With HSE06 hybrid DFT, we obtain for orthorhombic InNa<sub>3</sub>Rb<sub>2</sub>O<sub>4</sub> (space group Pnnm) a calculated band gap of 3.56 eV.
Calculations on Re3B4 (space group P-3m1) with r2SCAN meta-GGA yield a calculated band gap of 0.00 eV.
With HSE06 hybrid DFT, we obtain for α-arsenic telluride a calculated band gap of 0.76 eV. Experimentally, As2Te3 (C2/m) has a band gap of 1.0 eV (monoclinic, 0 K).
Calculations on tetragonal RuBaGeO (space group P4/nmm) with r2SCAN+rVV10 yield a calculated band gap of 0.00 eV.